Computed values

HSE06-D3(BJ)//r2SCAN+rVV10 predicts that the reaction C8H11O3Si* + H2 → C8H12O3Si + H* at a full inhibitor layer of trimethoxy(phenyl)silane (bound by SiPh(OMe)3 + H* → SiC8H11O2* + CH4O; 1.8 per nm²) on amorphous Al2O3 with 7.2 OH per nm² (1.11 nm² cell) (remark: r2SCAN+rVV10 missed its lab check on layers' densities and losses; crowded by its periodic images; one patch of a glass that a learned potential made; the slab has a lower form) has an activation barrier relative to the adsorbed state of 1.81 eV and a ΔE‡ relative to the separated reactants of 1.71 eV.

rev-vdW-DF2//r2SCAN+rVV10 gives the reaction [C3H7O]* + Hf(NMe2)4 → NMe2* + [C3H7O]Hf(NMe2)3 (Hf(NMe2)4 = tetrakis(dimethylamido)hafnium) at a full inhibitor layer of isopropanol (bound by iPrOH + OH* → C3H7O* + H2O; 5.0 per nm²), less one molecule per cell, on non-crystalline HfO2 with 6.7 surface OH groups per square nanometer (1.19 nm² cell) (remark: not checked against measurements; an unconfirmed saddle; one patch of a glass that a learned potential made) a ΔE‡ relative to the separated reactants of 2.37 eV and an activation barrier relative to the adsorbed state of 2.99 eV.

transition-state theory on r2SCAN+rVV10 predicts that the reaction Si(OH)(OtBu)3 → C12H27O4Si* + H* (by O-H scission, and then H2O leaves to the gas; Si(OH)(OtBu)3 = tris(tert-butoxy)(hydroxy)silane) at a full inhibitor layer of (dimethylamino)trimethylsilane (bound by SiMe3(NMe2) + H* → SiC3H9* + C2H7N; 2.8 per nm²) on non-crystalline SiO2 with 4.1 surface OH groups per square nanometer (1.45 nm² cell, gas at 10 Pa) (remark: not checked against measurements; a higher saddle may lie on the way; an unconfirmed saddle; one patch of a glass that a learned potential made; the slab has a lower form; with estimated vibrations) has a log10 A (s⁻¹), reaction from the adsorbed state, 250 °C of 12.5 and a decadic logarithm of the rate coefficient in s⁻¹ for reaction out of the adsorbed state at 250 °C of -14.1.

r2SCAN+rVV10 gives (cyclopentadienyl)tris(dimethylamido)hafnium adsorbed on a full inhibitor layer of butanoic acid (bound by nPrCOOH → C4H7O2* + ½ H2; 6.1 per nm²) on bare (111) face of copper (1.48 nm² cell) a minimum distance between hydrogen atoms of the molecule and hydrogen atoms of the inhibitors of 2.21 Å, a height of the precursor's Hf relative to the undisturbed layer's topmost non-H atom of 3.9 Å and a net molecular charge in the adsorbed state (Bader partitioning) of 0.01 e.

r2SCAN+rVV10 predicts that the reaction Hf(OtBu)4 → Hf(OtBu)3* + OtBu* (Hf(OtBu)4 = tetrakis(tert-butoxo)hafnium) on bare TiN(100) (1.78 nm² cell) (remark: not checked against measurements) has a ΔE_rxn (separated reactants → adsorbed products) of -2.67 eV.

transition-state theory on optB88-vdW//r2SCAN+rVV10 gives bis(cyclopentadienyl)dimethylhafnium adsorbed on a full inhibitor layer of bis(dimethylamino)dimethylsilane (bound by SiMe2(NMe2)2 → SiC6H17N2* + ½ H2; 1.9 per nm²) on bare (0001) face of ruthenium (1.57 nm² cell, gas at 10 Pa) (remark: not checked against measurements; with estimated vibrations) a log₁₀ of the equilibrium fractional surface coverage of the undissociated molecule at 250 °C, reactions excluded of -7.0.

transition-state theory on r2SCAN+rVV10 gives the reaction [C6H6N]* + WOCl4 → Cl* + [C6H6N]WOCl3* at a full inhibitor layer of aniline (bound by aniline → C6H6N* + ½ H2; 2.7 per nm²) on bare (110) face of tungsten (1.48 nm² cell, gas at 10 Pa) (remark: not checked against measurements; each molecule is taken to wait as the bound ion; the adsorbed precursor is ionized, so this holds only at about one per cell; the product can fall back, so it assumes a further step that takes 1 s; with estimated vibrations) a log10 of the site-normalised net rate (s⁻¹) at 250 °C, parallel reactions not considered of -4.1, a log10 of the site-normalised net rate (s⁻¹) at 400 °C, parallel reactions not considered of -3.4 and a log10 of the site-normalised net rate (s⁻¹) at 550 °C, parallel reactions not considered of -4.3.

optB88-vdW//r2SCAN+rVV10 gives the reaction Hf(MeCp)2Me2 → Hf(MeCp)2Me* + Me* (Hf(MeCp)2Me2 = dimethylbis(methylcyclopentadienyl)hafnium) on bare Mo(110) (1.12 nm² cell) (remark: not checked against measurements) a ΔE_rxn (separated reactants → adsorbed products) of -2.15 eV.